Simulation summary

With HSE06 hybrid DFT, we obtain for interstitial Ag in amorphous SrTiO3 (mean over sites) (remark: this method failed its lab check; a learned potential made the glass; only 3 of 6 sites gave a value) an effective Hubbard correlation energy U of the defect in the +2 charge state of 0.26 eV.
Calculations on LaZr2Pt2 (space group I4/mmm, No. 139) with r2SCAN meta-GGA yield a principal component of the electric field gradient at the platinum site of -17.0 ×10²¹ V/m² and a η_Q(Pt) of 0.00.
Calculations on L10 PdPt (space group P4/mmm, No. 123) with r2SCAN meta-GGA yield a universal anisotropic index of 0.85.
With r2SCAN with spin–orbit coupling, we obtain for RbAuCl4 (space group C2/c, No. 15) (remark: The holes are so heavy that they may hop rather than move in bands, which the calculation assumes) an intrinsic electron or hole concentration at 900 K of 4.3e+15 cm⁻³.
Calculations on MgMn5O8 (space group I-4m2, No. 119) with r2SCAN meta-GGA yield a Curie-Weiss temperature θ_CW of -346 K.
Calculations on Ti6MnSe2 (space group P-62m) with r2SCAN with spin–orbit coupling yield an orbital magnetic moment of manganese with spins along c of 0.008 μ_B and a Mn orbital moment for magnetization along the a axis of 0.007 μ_B.
With r2SCAN meta-GGA, we obtain for the 197Au Mössbauer resonance in PrAuAl (space group Pnma, No. 62) a gold quadrupole splitting Δ of -0.91 mm/s, a principal component of the electric field gradient at the gold site of -7.56 ×10²¹ V/m² and a η_Q(Au) of 0.95.
With r2SCAN meta-GGA, we obtain for LaCoNi (space group P-6m2, No. 187) (remark: With all its spins parallel, the crystal lies 34 meV per spin above this order in r2SCAN, which is far less than in the model. So its spins don't follow the model, and none of these values can be relied on) a Curie-Weiss temperature θ_CW of -223 K.
Calculations on NiAuSn4 (space group P21/c, No. 14) with r2SCAN meta-GGA yield an Au quadrupolar coupling constant C_Q (absolute value) of 299 MHz and a maximum gold nuclear quadrupole resonance (NQR) frequency of 153 MHz.
With r2SCAN+rVV10, we obtain for Pm-3m LaPd3(111) on R-3m B(10-11) (remark: this method failed a lab check: work of separation) an interface separation energy of 2.69 J m⁻².
With r2SCAN meta-GGA, we obtain for Ti2VAu (space group Ama2, No. 40) an Au quadrupolar coupling constant C_Q (absolute value) of 45.1 MHz and a maximum gold nuclear quadrupole resonance (NQR) frequency of 24.3 MHz.
Calculations on the 197Au Mössbauer resonance in Mg4Pt2Au (space group R-3m, No. 166) with r2SCAN meta-GGA yield a gold quadrupole splitting Δ of 0.23 mm/s, a principal component of the electric field gradient at the gold site of 2.19 ×10²¹ V/m² and a η_Q(Au) of 0.00.
With r2SCAN with spin–orbit coupling, we obtain for CrRh5As (space group P4/mmm) an orbital magnetic moment of chromium with spins along c of 0.014 μ_B and a Cr orbital moment for magnetization along the a axis of 0.019 μ_B.
Calculations on RhPt2 (space group I4/mmm, No. 139) with r2SCAN with spin–orbit coupling yield an orbital magnetic moment of rhodium with spins along c of 0.053 μ_B, an orbital magnetic moment of platinum with spins along c of 0.078 μ_B, a Rh orbital moment for magnetization along the a axis of 0.042 μ_B and a Pt orbital moment for magnetization along the a axis of 0.077 μ_B.
With r2SCAN meta-GGA, we obtain for Ca2SnN (space group P21/m, No. 11) a volume per atom of 22.9 A^3/atom.
With r2SCAN+rVV10, we obtain for C4H4O4N2 (space group P21/c, No. 14) a C a-axis RMS displacement at 298 K of 0.173 Å, a √⟨u_b²⟩ of C at 298 K of 0.149 Å, an rms vibrational amplitude of carbon in the c direction at 298 K of 0.148 Å, a H a-axis RMS displacement at 298 K of 0.254 Å, a √⟨u_b²⟩ of H at 298 K of 0.179 Å and an rms vibrational amplitude of hydrogen in the c direction at 298 K of 0.223 Å.
With r2SCAN with spin–orbit coupling, we obtain for FeCo7Rh2 (space group P-1, No. 2) a μ_orb of Fe (spins ∥ [0.88 1 0.43]) of 0.059 μ_B, a μ_orb of Rh (spins ∥ [0.88 1 0.43]) of 0.056 μ_B, a μ_orb of Fe (spins ∥ [1 −0.88 0.55]) of 0.061 μ_B and a μ_orb of Rh (spins ∥ [1 −0.88 0.55]) of 0.055 μ_B.
Calculations on Sb on Ge's site in La2MgGeO6 (space group R-3) (in the growth that favours it most) with r2SCAN with HSE06 band edges yield a formation energy for E_F in the middle of the band gap of 0.22 eV.
Calculations on CrPd4Ag (space group Pmmm, No. 47) with r2SCAN with spin–orbit coupling yield a magnetocrystalline anisotropy constant of 0.70 MJ/m³ and a magnetic anisotropy energy (MAE) of 0.40 meV per magnetic atom.
Calculations on MnNbS4 (space group P2/m) with r2SCAN with spin–orbit coupling yield a magnetocrystalline anisotropy constant of 0.0064 MJ/m³ and a magnetic anisotropy energy (MAE) of 0.0048 meV per magnetic atom.
With HSE06 with spin–orbit coupling, we obtain for α-ZrNI (space group Pmmn, No. 59) a Seebeck coefficient at zero doping and T = 900 K of -106 uV/K.
Calculations on β-K2Te2 with HSE06 with spin–orbit coupling yield a Seebeck coefficient at zero doping and T = 900 K of -264 uV/K.
Calculations on interstitial H in YInF6 (space group Fm-3m) (in the growth that favours it most) with r2SCAN with HSE06 band edges yield a formation energy for E_F in the middle of the band gap of 0.73 eV.
With HSE06 with spin–orbit coupling, we obtain for free carriers (electrons) in covellite CuS (space group P63/mmc, No. 194) a thermoelectric power (TEP) at 600 K with doping of 1e+20 per cubic centimetre of 9 uV/K.
Calculations on KOsCl6 (space group R-3) with r2SCAN with spin–orbit coupling yield a magnetocrystalline anisotropy constant of 1.89 MJ/m³ and a magnetic anisotropy energy (MAE) of 2.4 meV per magnetic atom.
With GW (G0W0@r2SCAN), we obtain for Cu2GaBSe4 (space group I-4, No. 82) a computed smallest direct band-gap energy E_g,dir of 2.13 eV, a computed band gap including spin-orbit coupling of 2.09 eV and a computed minimum vertical band gap in the presence of SOC of 2.09 eV.
With r2SCAN meta-GGA, we obtain for the 197Au Mössbauer spectrum of Cu2AuZnAl (space group P21/m) a gold quadrupole splitting Δ of 2.14 mm/s, a principal component of the electric field gradient at the gold site of 19.2 ×10²¹ V/m² and a η_Q(Au) of 0.56.
Calculations on Ca5Au2Ge (space group I4/mcm, No. 140) with r2SCAN meta-GGA yield a principal component of the electric field gradient at the gold site of -12.9 ×10²¹ V/m², a η_Q(Au) of 0.38, an Au quadrupolar coupling constant C_Q (absolute value) of 170 MHz and a maximum gold nuclear quadrupole resonance (NQR) frequency of 87.3 MHz.
Calculations on W on Ta's site in wolframite-type GaTaO4 (space group P2/c) (in the growth that favours it most) with r2SCAN with HSE06 band edges yield a formation energy at the VBM for charge state +1 of -3.24 eV, a formation energy at the VBM for charge state 0 of 0.73 eV, a formation energy at the VBM for charge state -1 of 5.16 eV, a formation energy at the VBM for charge state -2 of 9.81 eV and a formation energy at the VBM for charge state -3 of 14.84 eV.
Calculations on RbNaMnCl4 (space group P21/m) with r2SCAN with spin–orbit coupling yield a Mn orbital magnetic moment (spin quantization axis along b) of 0.005 μ_B and a μ_orb of Mn (spins ∥ [1 0 −0.30]) of 0.005 μ_B.
With r2SCAN meta-GGA, we obtain for Ba2PtIrO6 (space group C2/m, No. 12) a magnetic moment of 0.00 μB per atom.
With HSE06 hybrid DFT, we obtain for Mg on Al's site next to Si on Al's site in rhombohedral LaAlO3 (space group R-3c) (remark: a level of Mg_Al–Si_Al may be missing) a (1+/2+) double donor level above the valence band of 0.11 eV, a (1+/2+) double donor level below the conduction band of 5.35 eV, a (0/1+) donor level above the valence band of 0.20 eV and a (0/1+) donor level below the conduction band of 5.26 eV.